| Crystal | System | Functional | Beta angle of the monoclinic unit cell [degrees] | Volume per cation site [Å3] |
|---|---|---|---|---|
| monoclinic (P21/c) HfO2 with Al on 12.5% and Ti on 6.25% of cation sites and compensating vacancies on 3.12% of O sites | stress-free, one quasi-random Hf26Al4Ti2O62 cell | r2SCAN+rVV10 | 99.0 | 33.31 |
| P21/c ZrO2 containing clusters of neighboring substitutional Ce atoms at an overall cation fraction of 12.5% | stress-free, Zr28Ce4O64 cell | r2SCAN+rVV10 | 98.8 | 35.98 |